Simulation summary

We ran PBEsol+D3(BJ) on an In₃PAs₂(100) slab [I4̄m2, no. 119] (d_slab = 8.5 Å) and found that its EA is 4.08 eV.
When InGaAlAsSb₂ [C222, no. 21] is calculated with r²SCAN+D3(BJ), the electronic density of states near the Fermi level (within about 0.4 eV) is 0.353 states/eV per atom.